zirconium nitride (Fm-3m), Cu diffusing by the vacancy mechanism, on the N sublattice, in a pair with one N vacancy by DFT-r2SCAN (remark: not checked against measurements) → Eb(solute–vacancy), with Eb > 0 for attraction 0.11 eV
pair of neutral Li and Mg atoms in vacuum, lowest of the calculated electronic states by scalar-relativistic r²SCAN → energy of the next electron configuration found above the lowest at 0.07 Å separation 0.45 eV, energy of the next electron configuration found above the lowest at 0.1 Å separation 0.20 eV, energy of the next electron configuration found above the lowest at 0.125 Å separation 0.31 eV, energy of the next electron configuration found above the lowest at 0.15 Å separation 0.48 eV, energy of the next electron configuration found above the lowest at 0.2 Å separation 0.77 eV, energy of the next electron configuration found above the lowest at 0.25 Å separation 0.93 eV
unmodified TiN (100) surface, ordered monolayer of the amine C6H7N (R-NH2 → RNH2*, R = phenyl), surface density 3.2 molecules per nm², 2 in each cell by rev-vdW-DF2 (remark: this kind of calculation missed its lab check; such tilts were far too large) → mean tilt angle θ of the tails relative to the surface normal 53.5 degrees
CoSi2(001)/t-HfO2(100)/CoSi2(001) capacitor (P42/nmc film, Si-terminated electrodes) under short-circuit boundary conditions, 8 cation planes thick, clamped to the polar phase's lattice, pseudocubic indices, fourfold axis in the plane along the polar phase's long axis, fluorite-type CoSi2 strained to fit the film, abrupt single-domain model by r²SCAN+rVV10 (remark: not checked against measurements; the electrode is strained by up to 5.6%; the film's middle turned polar) → energy relative to the same capacitor with the film in the polar phase -4 meV per formula unit
wurtzite BeO (P63mc), interstitial Mo by r²SCAN with HSE06 band edges (remark: a lower state may be missing; less sure for a partly filled d or f shell; an unsure finite-size correction; the host's gap may be too narrow) → (3+/2+) triple donor level above the valence band 3.89 eV, (3+/2+) triple donor level below the conduction band 5.68 eV, (2+/+) double donor level above the valence band 4.72 eV, (2+/+) double donor level below the conduction band 4.85 eV, (2-/4-) transition level above the valence band 8.31 eV, (2-/4-) transition level below the conduction band 1.25 eV
amorphous In-Ga-Zn oxide (In:Ga:Zn = 1:3:2), O atom (bonded to 4 Zn at 1.93 to 2.05 Å), defect-free, quenched sample 2 by DFT-r2SCAN (remark: such values missed their lab check; a learned potential made the glass) → electric quadrupole coupling constant C_Q of the O-17 nucleus -1.98 MHz, quadrupole asymmetry parameter η 0.43
amorphous phase of In-Ga-Zn-O with 3:2:1 cation stoichiometry, Ga atom (bonded to 4 O; 3.02 Å from the defect) at an O vacancy (charge +2; the missing O was bonded to 2 In and 1 Ga; nearest metals In at 2.0 Å, In at 2.4 Å, Ga at 2.6 Å, Ga at 3.0 Å and Ga at 3.4 Å) by DFT-r2SCAN (remark: such values missed their lab check; a learned potential made the glass) → NQCC C_Q for Ga-71 -11.9 MHz, quadrupole asymmetry parameter η 0.38
amorphous phase of In-Ga-Zn-O with 1:1:4 cation stoichiometry, O atom (bonded to 1 In, 1 Ga and 1 Zn at 1.82 to 2.19 Å), melt-quench model no. 2, without defects by HSE06 on r²SCAN geometries (remark: such values missed their lab check; a learned potential made the glass; the sign means little, as η is near 1) → electric quadrupole coupling constant C_Q of the O-17 nucleus -5.00 MHz
α-cristobalite SiO2(101) with 2.4 OSiMe3 and 2.4 OH per nm², surface O atom (bonded to H and Si, and to B of the adsorbate; 3.3 Å below the adsorbate-free surface's top heavy atom) beside intact adsorbed BCl3, coverage 0.61 per nm² by r²SCAN+rVV10 (remark: one of several forms of this termination; at best metastable, as a reacted form is lower) → d(O–H) 0.97 Å, d(O–Si) 1.72 Å, d(O–B_ads) 1.61 Å
(110) slab in vacuum with 10 cation layers cleaved from bulk rock-salt MgO (space group Fm-3m), 2×2 supercell, 2 NH3 adsorbed on each surface per 50 Å² cell by one-shot HSE06 on r²SCAN+rVV10 orbitals and geometries (remark: not checked against measurements; sensitive to the arrangement of H; the k-mesh can miss a band edge) → ionisation potential averaged over the two faces 6.22 eV, mean electron affinity of the two faces 1.37 eV, calculated band gap (counting any surface states) 4.86 eV
polar o-phase (Pca21) Hf0.5Zr0.5O2 (111) film with 4 layers of metal ions and vacuum on both sides, spontaneous polarization along c, Hf/Zr/Hf/Zr plane sequence, 4 H2O/45 Å² adsorbed on each face, 1 H⁺/45 Å² shifted from the + face to the − face by r²SCAN+rVV10 (remark: not checked against measurements) → mean bond distance from O to its 3 nearest-neighbor cations at the surface the polarization points toward 2.13 Å, average q_Bader of O bound to 3 cations (P+ face) -1.31 e, mean bond distance from O to its 4 nearest-neighbor cations at the surface the polarization points toward 2.19 Å, average q_Bader of O bound to 4 cations (P+ face) -1.34 e, average cation–OH bond length for 1-fold coordinated OH on the positive polar surface 2.16 Å, average Bader charge qB of OH attached to 1 cation on the positively polarised face -0.71 e
gaseous SiCl(NEtMe), name: chloro(ethylmethylamido)silicon by ωB97M-V//ωB97X-D3(BJ) (remark: not checked against measurements) → ionization energy (adiabatic) 8.47 eV
amorphous Si3N4 with 4.3 NH2 and 4.3 NH per nm², reaction [C5H7O2]* + Mo(cht)(CO)3 → [C5H7O2]Mo(cht)(CO)2* + CO (Mo(cht)(CO)3 = tricarbonyl(cycloheptatriene)molybdenum) at a full inhibitor layer of acetylacetone (enol) (bound by Hacac + NH2* → C5H7O2* + NH3; 3.4 per nm²), less one molecule per cell,, 1.16 nm² cell by ωB97M-V//r²SCAN+rVV10 (remark: not checked against measurements; an unconfirmed saddle; its edge-sharing tetrahedra may be unusually reactive; one patch of a glass that a learned potential made; the slab has a lower form) → ΔE‡ relative to the separated reactants 0.86 eV, activation energy Ea referenced to the adsorbed state 1.72 eV
amorphous TiO2 with 4.1 OH per nm², reaction O-H* + Mo(PhEt)2 → O-Mo(PhEt)(PhEt·H)* (Mo(PhEt)2 = bis(ethylbenzene)molybdenum), 1.46 nm² cell by rev-vdW-DF2//r²SCAN+rVV10 (remark: r2SCAN+rVV10 missed its lab check on barriers; a lower path may exist; a spin crossing wasn't calculated; a structure isn't fully relaxed; an electron probably moves on adsorption; its electronic state is in doubt; one patch of a glass that a learned potential made; the adsorbed molecule is an ion; the path was followed in a higher electronic state) → activation energy Ea referenced to the adsorbed state 1.38 eV
4H-silicon carbide (P6_3mc), O interstitial (O_{i}), polytype 4H, defect charge -2, defect conc. 1E20/cm3, temp. 300 K, RTA, excl. free-carrier scattering by PBEsol (partly with r²SCAN force constants) + T-matrix and Boltzmann transport (remark: the same calculation in r2SCAN missed its lab check on dopants that give free carriers; the defect's scattering is probably a little low) → frequency up to which the spectral thermal conductivity integrates to 50% of κ_lat 3.7 THz, MFP below which phonons contribute 50% of the lattice thermal conductivity 900 nm
an isolated pair of neutral Y and Ir atoms, lowest electronic state found, the interaction energy over the bare nuclei's repulsion by scalar-relativistic r²SCAN (remark: not checked against measurements) → screening function of the repulsive pair potential at 0.8 Å 0.0117, screening function of the repulsive pair potential at 0.9 Å 0.00789, screening function of the repulsive pair potential at 1 Å 0.00528